Simulation summary

SSc2Sn (space group No. 166) / r2SCAN meta-GGA (remark: doubtful: it includes the strain energy of another functional's geometry) / formation energy per atom: -1.35 eV per atom